Simulation summary

Calculations on orthorhombic lanthanum molybdenum nitride (LaMoN3) (Pmc2_1) with DFT-PBEsol (remark: without LO-TO splitting) yield a top zone-centre optical mode of 913 cm⁻¹.